DFT results

Formula  Space group  Theory  Maximum local magnetic moment [μB]  Saturation magnetic polarisation Js [T]  Unsigned degree of spin polarisation at EF [%]  Energy change from FM to the most stable non-FM ordering [meV per magnetic atom]
LiV2O4  Fd-3m, #227  r²SCAN  1.17  0.51  99  8